{"compound": "alumotantite (aluminium tantalate)", "system": "(010) surface plane, 11.3 Å thick film", "method": "AM05", "remark": "doubtful: it includes the strain energy of another functional's geometry", "surface energy [J/m2]": 1.40}
{"compound": "L10 NiPt(110) surface", "system": "11.5 Å thick film", "method": "LDA", "remark": "doubtful: it includes the strain energy of another functional's geometry", "surface energy [J/m2]": 2.81}
{"compound": "Ga2InSb3(11-20) surface", "space_group": "P3m1", "system": "4.4 Å thick film", "method": "PET-MAD-S 1.6 (machine-learned potential)", "surface energy [J/m2]": 0.43}
{"compound": "TaGe2", "space_group": "P6222", "system": "(0001) surface, 6.7 Å film", "method": "AM05", "remark": "doubtful: it includes the strain energy of another functional's geometry", "surface energy [J/m2]": 2.10}
{"compound": "Ga2AlAs3(11-20) surface", "space_group": "P3m1", "system": "10.1 Å thick film", "method": "PBEsol", "surface energy [J/m2]": 0.73}
{"compound": "rutile (titania)", "system": "(100) surface plane, 13.9 Å thick film", "method": "r2SCAN", "remark": "doubtful: it includes the strain energy of another functional's geometry", "surface energy [J/m2]": 0.95, "experiment": "TiO2 (rutile, P42/mnm): mean surface energy 2.2 J/m² (calorimetry)"}
{"compound": "elemental silver(100) surface", "space_group": "C2/m", "system": "7.3 Å thick film", "method": "SCC-DFTB (tight binding)", "surface energy [J/m2]": 1.28, "experiment": "Ag (Fm-3m): mean surface energy 1.14 J/m² (crystal-vapour)"}
{"compound": "HfCoNiSi2(100) surface", "space_group": "I-4m2", "system": "7.5 Å thick film", "method": "PBE", "surface energy [J/m2]": 2.30}
{"compound": "Pb5SSe4(010) surface", "space_group": "Immm", "system": "12.4 Å thick film", "method": "SevenNet-l3i5 (machine-learned potential)", "surface energy [J/m2]": 0.13}
{"compound": "In2GaAs3(11-20) surface", "space_group": "P3m1", "system": "8.4 Å thick film", "method": "PBEsol", "surface energy [J/m2]": 0.53}
{"compound": "Hf2Zr3N5(010) surface", "space_group": "Immm", "system": "9.1 Å thick film", "method": "PET-OMat-S (machine-learned potential)", "surface energy [J/m2]": 1.15}
{"compound": "MgSn2O3(010) surface", "space_group": "P21/m", "system": "4.0 Å thick film", "method": "LAK", "remark": "doubtful: it includes the strain energy of another functional's geometry", "surface energy [J/m2]": 0.37}
{"compound": "Y2GaAlN4", "space_group": "Cm", "system": "(010) surface, 5.2 Å film", "method": "PBEsol", "surface energy [J/m2]": 1.10}
{"compound": "NaAgO", "space_group": "F-43m", "system": "(110) surface, 5.9 Å film", "method": "PBE", "remark": "doubtful: it includes the strain energy of another functional's geometry", "surface energy [J/m2]": 0.24}
{"compound": "zinc silicon nitride(11-20) surface", "space_group": "R3m", "system": "9.2 Å thick film", "method": "PET-OMat-S (machine-learned potential)", "surface energy [J/m2]": 1.01}
{"compound": "CuPt-ordered InAlP2", "space_group": "R3m", "system": "(11-20) surface, 4.0 Å film", "method": "LDA", "remark": "doubtful: it includes the strain energy of another functional's geometry", "surface energy [J/m2]": 0.74}
{"compound": "Pt2Ni3Cu(001) surface", "space_group": "P2/m", "system": "6.2 Å thick film", "method": "EAM (force field)", "surface energy [J/m2]": 2.56}
{"compound": "VSiC2(11-20) surface", "space_group": "P3m1", "system": "7.8 Å thick film", "method": "LDA", "remark": "doubtful: it includes the strain energy of another functional's geometry", "surface energy [J/m2]": 2.52}
{"compound": "PbSnSb2", "space_group": "P-6m2", "system": "(11-20) surface, 10.3 Å film", "method": "MACE-MPA-0 (machine-learned potential)", "surface energy [J/m2]": 0.21}
{"compound": "LiBGeO4(100) surface", "space_group": "I-4", "system": "6.8 Å thick film", "method": "LDA", "remark": "doubtful: it includes the strain energy of another functional's geometry", "surface energy [J/m2]": 1.50}
{"compound": "SrNi2Ge2(100) surface", "space_group": "I4/mmm", "system": "4.1 Å thick film", "method": "vdW-DF-C09", "remark": "doubtful: it includes the strain energy of another functional's geometry", "surface energy [J/m2]": 1.40}
{"compound": "ZrTiSi4(010) surface", "space_group": "Amm2", "system": "5.4 Å thick film", "method": "r2SCAN", "surface energy [J/m2]": 2.12}
{"compound": "gallium orthoniobate(100) surface", "space_group": "I-4m2", "system": "3.8 Å thick film", "method": "BLYP", "remark": "doubtful: it includes the strain energy of another functional's geometry", "surface energy [J/m2]": 0.43}
{"compound": "Ga3AlN4(11-20) surface", "space_group": "P3m1", "system": "4.8 Å thick film", "method": "PBE", "surface energy [J/m2]": 1.85}
{"compound": "YSc2N3(10-10) surface", "space_group": "P-3m1", "system": "5.6 Å thick film", "method": "PBEsol", "surface energy [J/m2]": 3.14}
{"compound": "Pb4C3Ge(11-20) surface", "space_group": "P3m1", "system": "9.8 Å thick film", "method": "PBE", "surface energy [J/m2]": 0.51}
{"compound": "copper(I) gallium oxide(100) surface", "space_group": "Pna21", "system": "5.3 Å thick film", "method": "MACE-MPA-0 (machine-learned potential)", "surface energy [J/m2]": 0.41}
{"compound": "Pt2Mo-type VNi2", "space_group": "Immm", "system": "(110) surface, 10.3 Å film", "method": "LDA", "surface energy [J/m2]": 3.03}
{"compound": "CaCuP(11-20) surface", "space_group": "P63/mmc", "system": "4.0 Å thick film", "method": "PBEsol", "surface energy [J/m2]": 1.21}
{"compound": "Mo3B2(100) surface", "space_group": "P4/mbm", "system": "9.0 Å thick film", "method": "MACE-MPA-0 (machine-learned potential)", "surface energy [J/m2]": 3.15}
{"compound": "HfTiO4", "space_group": "P2/c", "system": "(001) surface, 10.2 Å film", "method": "r2SCAN", "surface energy [J/m2]": 1.53}
{"compound": "B2 NiMn(110) surface", "space_group": "Pm-3m", "system": "4.1 Å thick film", "method": "PBEsol", "surface energy [J/m2]": 2.01}